## subsurface interstitial P under the Si-terminated hexagonal MoSi2(10-11) surface, 1.4 P atoms/nm², most stable site up to 2.15 Å deep
rev-vdW-DF2 results
remark: a host atom moved far off its site; metastable, as a structure with a displaced host atom lies over 1 eV lower
height h of P above the top atoms of the bare surface: -2.51 Å
shortest P–Mo distance: 2.25 Å
shortest P–Si distance: 2.28 Å
net Bader charge of P: -1.19 e

## P_ad on the (110) face of Mo, P areal density 1.8 nm⁻², minimum-energy site
rev-vdW-DF2 results
height h of P above the top atoms of the bare surface: 1.72 Å
shortest P–Mo distance: 2.39 Å
net Bader charge of P: -0.69 e